DFT results

With r2SCAN, we obtain for an O atom (bonded to 4 In; 2.91 Å from the defect) at an O vacancy holding two H (charge +2; as one H on metal and a hydroxyl; the missing O was bonded to 2 In and 1 Zn; nearest metals In at 2.0 Å, In at 2.1 Å, Zn at 2.3 Å, In at 3.2 Å and Zn at 3.3 Å) in amorphous indium gallium zinc oxide with an atomic ratio of In:Ga:Zn = 5:1:3 (remark: not checked against measurements; a learned potential made the glass; without the cell's charged background, about 0.2 eV higher per unit of positive charge; with the core hole its sign may differ) a ΔE_B(O 1s, initial state) with respect to the pristine-film O average of 0.61 eV and an initial-state ΔBE(O 1s) vs. the same atom without the defect of 0.09 eV.

Calculations on SiMe3F adsorbed on bare Ru(0001) (coverage 0.99 per nm², reacted: split into SiC2H6F (on Ru) and CH3 (on Ru), 1 Si-C bond opened) with vdW-DF2 (remark: the same calculation in r2SCAN+rVV10 missed its lab check; other products may be lower) yield a reactive adsorption energy relative to the gas-phase molecule (negative = exothermic) of 0.25 eV.

Calculations on Zn_5 cluster on the clean α-Al2O3(0001) surface (lowest flat-lying form) with r2SCAN+rVV10 (remark: the flat form isn't level) yield a minimum intra-cluster Zn-Zn bond length of 2.48 angstrom, a nearest-neighbour distance to surface O of 2.09 angstrom, a cluster net charge from Bader analysis of 0.24 e, a total Hirshfeld spin moment of the cluster of 0.0 μ_B and a metal–support adhesion energy of the whole cluster, with the free cluster held in its adsorbed shape (positive if bound) of 3.96 eV.

Calculations on an O atom (bonded to 1 In and 3 Zn; 3.03 Å from the defect) at an O vacancy (charge +2; the missing O was bonded to 1 In and 3 Zn; nearest metals Zn at 2.0 Å, Zn at 2.2 Å, In at 2.4 Å, Zn at 2.7 Å and Zn at 3.3 Å) in a-InZnO (In:Zn = 1:2) with r2SCAN (remark: such values missed their lab check; a learned potential made the glass; includes a lasting rearrangement of the glass) yield a ¹⁷O NMR quadrupolar coupling parameter C_Q of 2.92 MHz and a quadrupolar asymmetry parameter η_Q of 0.63.

With r2SCAN+rVV10//rev-vdW-DF2, we obtain for Ti(cyclo[CCHCHCHCHCH])(C6H6) adsorbed on Si-terminated TiSi(210) (axes b < c < a) (remark: the same calculation in rev-vdW-DF2 missed its lab check) an E_f [reference phases: Ti(s), CH4(g), H2(g)] of 12.92 eV.

With LDA, we obtain for t-phase ZrO2 (space group P42/nmc) with 6.25 cation% Si (clamped to the polar phase's (001) plane at 0% biaxial strain, in its own lowest orientation, one quasi-random Zr30Si2O64 cell) (remark: not checked against measurements; the tetragonal cell is distorted, and is tetragonal only on average) an average high-frequency dielectric constant ε_∞ of 5.36.

Calculations on the band of the antisymmetric N-H stretch of hydrogen-bonded NH2 bonded to Si (one mode per cell) at the reacting site before the step N-MoCl4* + NH3 → N-MoCl3(NH2)* + HCl (earlier: MoCl5 binds at N-H and loses Cl as HCl; one surface proton had also moved) on β-Si3N4(0001) with 6.0 NH2 and 6.0 NH per nm² (1.5 nm² cell) with r2SCAN+rVV10 (remark: such values missed their lab check in r2SCAN+rVV10) yield a harmonic vibrational frequency of 3558 cm-1 and a harmonic band position after H → D exchange of 2620 cm-1.

Calculations on a free-standing (011) film of 6 cation layers cut from polar orthorhombic (Pca21) Hf0.5Zr0.5O2 (polar axis c, Hf and Zr in alternate planes, with 1 × (OH⁻ added on the positive face and H⁺ added on the negative face) per 37 Å² cell) with r2SCAN+rVV10 (remark: not checked against measurements) yield a ⟨q_Bader⟩ of cations in cation layer 1 (numbered from the surface that P points to) of 2.62 e, a ⟨q_Bader⟩ of cations in cation layer 2 (numbered from the surface that P points to) of 2.65 e, a ⟨q_Bader⟩ of cations in cation layer 3 (numbered from the surface that P points to) of 2.67 e, a ⟨q_Bader⟩ of cations in cation layer 4 (numbered from the surface that P points to) of 2.66 e, a ⟨q_Bader⟩ of cations in cation layer 5 (numbered from the surface that P points to) of 2.68 e and a ⟨q_Bader⟩ of cations in cation layer 6 (numbered from the surface that P points to) of 2.61 e.

With r2SCAN+rVV10, we obtain for the reaction Si-CH3 + CH3OH → Si-OCH3 + CH4 of one molecule with one Si-CH3 bond in amorphous hydrogenated silicon carbonitride (a-SiCN:H) containing 39 at.% hydrogen (Si36N22C28H54 model) (at one 1.87 Å bond picked as typical, with the attacked Si bonded to 1 H and 3 C, and the leaving C to 3 H and 1 Si at angles of 105°, 113° and 114° to the bond, at the transition state) (remark: the glass is a bond-switching model) a q_Bader(attacked Si) of 2.73 e, a net Bader charge on the departing C of -0.54 e, a QTAIM charge of the molecule's O atom of -1.25 e and a Bader effective charge of the H atom that undergoes transfer of 0.44 e.

Calculations on the etch step (*Si)3Si• + CF4(g) → (*Si)3SiF + CF3(g) (the dangling bond taking F from CF4) on H-terminated Si(111) (one H per surface Si atom) (1.15 nm² cell) with transition-state theory on HSE06-D3(BJ)//r2SCAN+rVV10 with a ωB97M-V cluster correction (remark: r2SCAN+rVV10 missed its lab check on barriers; semilocal DFT tends to lower or remove radicals' barriers) yield a base-10 logarithm of the reaction rate in s⁻¹ per unoccupied site, starting from the gaseous reactant at 1 Torr and 25 °C of -22.6, a base-10 logarithm of the reaction rate in s⁻¹ per unoccupied site, starting from the gaseous reactant at 1 Torr and 250 °C of -11.4, a base-10 logarithm of the reaction rate in s⁻¹ per unoccupied site, starting from the gaseous reactant at 1 Torr and 600 °C of -5.2 and a log₁₀ of the surface reaction rate constant k (s⁻¹) from the adsorbed state at 25 °C of -14.0.

With PBEsol on HSE06 geometries, we obtain for substitutional arsenic neighboring a single vacancy in carbon (Fd-3m) (charge +1, spin 1, about D3d symmetry, nucleus: C with 3 C at 1.51 to 1.54 Å and 1 As at 2.02 Å, with the most spin, mean of 6 alike) an isotropic HFCC for ¹³C of 20.2 MHz, an anisotropic ¹³C HFC A_aniso (A∥ = A_iso + 2A_aniso) of 8.94 MHz and a net unpaired spin inside the atomic Voronoi polyhedron of 0.155 electrons.

Calculations on gaseous Cu(PH3) (name: (phosphine)copper) with binary-encounter-Bethe (BEB) theory on Hartree-Fock orbitals with an ωB97M-V threshold (remark: not checked against measurements; Hartree-Fock's electronic state may differ from DFT's) yield an electron-impact ionisation rate coefficient for Maxwellian electrons at kT = 2 eV of 2.1e-15 m³/s, an electron-impact ionisation rate coefficient for Maxwellian electrons at kT = 3 eV of 7.5e-15 m³/s, an electron-impact ionisation rate coefficient for Maxwellian electrons at kT = 5 eV of 2.5e-14 m³/s and an electron-impact ionisation rate coefficient for Maxwellian electrons at kT = 10 eV of 7.8e-14 m³/s.

With rev-vdW-DF2//r2SCAN+rVV10, we obtain for the reaction O-H* + Ru(EtCp)2 → O-Ru(EtCp)* + EtCpH (Ru(EtCp)2 = bis(ethylcyclopentadienyl)ruthenium) at a full inhibitor layer of benzoic acid (bound by PhCOOH + OH* → C7H5O2* + H2O; 0.7 per nm²) on methylated amorphous SiO2 with 2.8 × 10¹⁴ Si-CH3/cm² and 1.4 × 10¹⁴ OH/cm² (SiOCH model) (1.45 nm² cell) (remark: not checked against measurements; one patch of a glass that a learned potential made; the separated products may be too high; the slab may have a lower form) a net reaction energy with reactants and products at infinite separation of 2.39 eV.

Calculations on wurtzite AlN with In on 8.33% of the cation sites, with the dopants confined to every second basal plane (stress-free, Al44In4N48 cell, single domain) with r2SCAN+rVV10 (remark: not checked against measurements) yield a C11 of 385 GPa, a C12 of 137 GPa, a C13 of 106 GPa, a C33 of 375 GPa and a C44 of 113 GPa.

Calculations on the reaction of Si(OH)3(OBF(OH)) with HF in water to yield BF2(OH) and Si(OH)4 (undissociated molecules at 1 mol/L in pure water, no explicit solvent) with LC-ωPBE-D3(BJ)/SMD//B3LYP-D4 (remark: ωB97M-V favors borates' fluorination far too much, to judge by measurements; the continuum hydrates HF too weakly) yield a free energy of reaction ΔG_r (T = 25 °C) of -16.6 kJ/mol.

Calculations on the gas-phase protolysis Ir(MeCp)(chd) + HCl → Ir(chd)Cl + MeCpH (MeCpH: 1-methylcyclopentadiene, chd: 1,3-cyclohexadiene) with ωB97X-D3(BJ) yield a d(Ir–Cl) of the new bond in the first product of 2.24 angstrom, a Mayer bond order of the new Ir-Cl bond in the first product of 0.96, a Hirshfeld atomic charge of iridium in product 1 of 0.15 e, a H-C bond length in the second product (bond formed by the reaction) of 1.11 angstrom and a H–C Mayer bond order in the second product (new bond) of 0.92.